Calculated properties

At the PBEsol+SOC level, cubic perovskite BaMoO₃ (space group Pm-3m) shows a DOS near E_F (about ±0.2 eV) of 0.382 states/eV per atom.
According to HSE06, CuInSn6 (space group R-3) has a volume per atom of 25.9 A^3/atom.